First-principles data

HSE06-D3(BJ) on r2SCAN+rVV10 geometries predicts that one CO molecule on free-standing monolayer h-BN with a triangular nine-atom hole (six B and three N) whose 9 rim atoms each carry one H (at the saddle point for passage through the sheet) has a calculated HOMO–LUMO gap at the Γ point in a periodic sheet of 96 atoms of 4.17 eV.
r2SCAN+rVV10 gives one O2 molecule on free-standing monolayer 1H-MoS2 with one S vacancy in the upper face (in its physisorption well on the upper side) (remark: the molecule can also react with the sheet) a calculated HOMO–LUMO gap at the Γ point in a periodic sheet of 80 atoms of 1.23 eV.